Calculated properties

With r2SCAN meta-GGA, we obtain for CdHg3Sn2Si2P8 (space group C2) an E_mix (ref. Hg2SnSiP4 and Cd2SnSiP4, both Ama2) of -0.694 meV per atom.